First-principles data

V2CSe (P6_3/mmc, hexagonal) by r2SCAN with spin–orbit coupling -> orbital moment of V for c-axis magnetisation -0.006 μB, orbital moment of Se for c-axis magnetisation 0.002 μB, orbital contribution to the V magnetic moment with spins oriented along the a axis -0.007 μB, orbital contribution to the Se magnetic moment with spins oriented along the a axis 0.001 μB
SrRb2I3Br (Immm, orthorhombic) by r2SCAN shifted to the HSE06 gap with spin–orbit coupling -> direct absorption onset at α = 1 μm⁻¹ 4.46 eV, computed absorption onset relative to the band gap 0.09 eV, direct absorption onset at α = 10 μm⁻¹ 5.30 eV, coefficient of direct absorption for 589 nm light 0.00 per μm, η_max of an ideal 0.5 μm thick solar cell (direct transitions only) 0.0 %
Fr3TeF8 (I-42m) by r2SCAN -> net spin moment 0.00 Bohr magnetons per atom
Sc8Se (P-62m, hexagonal) by r2SCAN -> principal component of the electric field gradient at the selenium site -9.61 ×10²¹ V/m², η of the EFG at Se 0.00
IrCo3Zr4 (Pmmm, orthorhombic) by r2SCAN -> mean Bader atomic volume of zirconium 14.0 Å3, mean Bader atomic volume of cobalt 18.3 Å3, mean Bader atomic volume of iridium 24.5 Å3
AuMn2S4 (Fd-3m, cubic) by r2SCAN -> volume 18.8 Å³/atom
C11H15ClN4O (P-1, triclinic) by r2SCAN+rVV10 -> 2p-projected electron count per C site in the occupied bands 2.7, carbon 2p band centre (filled states only, valence band top at zero) -4.96 eV, 1s-projected electron count per H site in the occupied bands 0.7, hydrogen 1s band centre (filled states only, valence band top at zero) -5.20 eV, 2p-projected electron count per O site in the occupied bands 4.6, oxygen 2p band centre (filled states only, valence band top at zero) -3.26 eV
Sn2Ga2ZnAg7 (Cmmm, orthorhombic) by r2SCAN -> plasma frequency 7.22 eV, r.m.s. Fermi speed 11.1 ×10⁵ m/s, ρλ 10.8 ×10⁻¹⁶ Ω m², minimum plasma frequency 6.67 eV, maximum plasma frequency 8.04 eV, figure of merit ρλ along the optimal transport axis 9.00 ×10⁻¹⁶ Ω m²
ZnRaO2 (P3_121, trigonal) by r2SCAN shifted to the HSE06 gap -> refractive index in the long-wavelength limit 1.94, electronic contribution to the dielectric constant 3.75, real part of the complex refractive index at 589 nm 1.99, double refraction at long wavelengths 0.010, Δn at 589 nm 0.009, Abbe number 24
SnNi2Ca (R-3m, rhombohedral) by r2SCAN -> interband ε_2 at 0.5 eV 2.5, interband ε_2 at 0.75 eV 2.2, interband ε_2 at 1 eV 5.3, interband ε_2 at 1.25 eV 13, interband ε_2 at 1.5 eV 12, interband ε_2 at 2 eV 8.4
V2MgCuO7 (P2/c, monoclinic) by HSE06 -> computed E_g 3.49 eV
ZnCu3Sr2 (Fmmm, orthorhombic) by r2SCAN -> principal component of the electric field gradient at the zinc site 5.63 ×10²¹ V/m², η of the EFG at Zn 0.06, absolute value of the nuclear quadrupole coupling constant of zinc 16.6 MHz, frequency of the uppermost Zn NQR line 4.98 MHz
NaBa4Mn2O9 (P321) by r2SCAN+U -> Ba 5d partial density of states at the Fermi level per eV per Ba atom 0.051, Mn 3d partial density of states at the Fermi level per eV per Mn atom 0.72, O 2p partial density of states at the Fermi level per eV per O atom 0.76
Nb2LiO5 (Cmcm, orthorhombic) by r2SCAN -> elastic constant C44 41.5 GPa, elastic constant C55 43.6 GPa, elastic constant C66 39.1 GPa
Ga2BiS4 (P4/nnc, tetragonal) by r2SCAN shifted to the HSE06 gap -> ordinary-ray index of refraction at a wavelength of 589 nm 2.78, refractive index for 589 nm light polarised parallel to the c-axis 2.77
Hf3Cr2Ga6 (Pmmn) by r2SCAN -> g(E_F) 0.49 per eV per atom
Ti2CaBa3O8 (P-3m1, trigonal) by r2SCAN -> elastic constant C11 119 GPa, elastic constant C12 51.4 GPa, elastic constant C13 47.0 GPa, elastic constant C33 188 GPa, elastic constant C44 24.3 GPa, elastic constant C14 -10.5 GPa
CaSr5As4 (Immm, orthorhombic) by r2SCAN+rVV10 -> g(E_F) 0.018 per eV per atom
Rb2BiCl5O20 (P-1, triclinic) by r2SCAN with spin–orbit coupling -> r²SCAN bandgap including SOC 3.80 eV
Ga3Pt2Sr3 (Cmcm, orthorhombic) by r2SCAN -> Bader partial charge averaged over Sr sites 1.34 e, Bader partial charge averaged over Pt sites -1.62 e, Bader partial charge averaged over Ga sites -0.26 e
InYBaO4 (P2_1/c, monoclinic) by r2SCAN -> principal component of the electric field gradient at the indium site 7.24 ×10²¹ V/m², η of the EFG at In 0.42, absolute value of the nuclear quadrupole coupling constant of indium 135 MHz, frequency of the uppermost In NQR line 22.2 MHz
Mn4Sm8Ba5O21 (I4/m, tetragonal) by r2SCAN+U -> ratio of bulk to shear moduli (K/G) 2.11, v_l 5.29 km s⁻¹, v_t 2.85 km s⁻¹, Debye-averaged speed of sound 3.19 km s⁻¹, Debye temperature 382 K, theoretical minimum κ_L 0.99 W/m·K
CrPbO4 (Pnma, orthorhombic) by r2SCAN -> ΔE_hull 21 meV atom⁻¹, energy of cohesion 4.69 eV atom⁻¹, crystal density 6.09 g/cm^3, energy of formation including the spin-orbit interaction -1.683 eV atom⁻¹; vs measured: density 6.21 g/cm³ (orthorhombic); CrPbO4 (P21/c): cohesive energy 2519.2 kJ/mol (298 K), formation enthalpy -930.9 kJ/mol (298.15 K)
Au4La3Si4 (Immm, orthorhombic) by r2SCAN -> rigidity modulus 55.6 GPa, Young's modulus 142 GPa, lateral contraction ratio ν 0.27, crystal density 9.20 g/cm^3, bulk modulus 103 GPa, universal elastic anisotropy index 0.13
AgScLa2 (Imm2, orthorhombic) by r2SCAN -> interband ε_2 at 3 eV 8.3, interband ε_2 at 5 eV 4.3
Pd5RhZr2 (Pbam, orthorhombic) by r2SCAN -> plasma frequency 3.60 eV, r.m.s. Fermi speed 4.47 ×10⁵ m/s, ρλ 20.8 ×10⁻¹⁶ Ω m², minimum plasma frequency 3.45 eV, maximum plasma frequency 3.82 eV, figure of merit ρλ along the optimal transport axis 18.8 ×10⁻¹⁶ Ω m²
C7H7N3O2S (P-1, triclinic) by r2SCAN+rVV10 shifted to the HSE06 gap -> refractive index in the long-wavelength limit 1.98, electronic contribution to the dielectric constant 3.90, real part of the complex refractive index at 589 nm 2.17, double refraction at long wavelengths 0.746, Δn at 589 nm 1.088, direct absorption onset at α = 1 μm⁻¹ 2.68 eV
GdRbSe2 (R-3m, rhombohedral) by r2SCAN+rVV10 -> effective mass of holes in the a–b plane 0.59 mₑ, effective mass of holes in the c direction 3.7 mₑ
Rb3TiF6 (P-1) by r2SCAN+U -> d_NN(Ti–F) 1.95 angstrom, d_NN(Rb–F) 2.69 angstrom
UPO4F (Pnma, orthorhombic) by r2SCAN+U -> formation energy per atom -3.24 eV atom⁻¹
Sn2Co4CaGe4 (I-42m, tetragonal) by r2SCAN -> real part of the dielectric function at 633 nm 17, optical dielectric constant (imaginary part, 633 nm) 25
Lu7Te (Cmcm) by r2SCAN -> interband ε_2 at 0.5 eV 51, interband ε_2 at 0.75 eV 28, interband ε_2 at 1 eV 19, interband ε_2 at 1.25 eV 20, interband ε_2 at 1.5 eV 21, interband ε_2 at 2 eV 17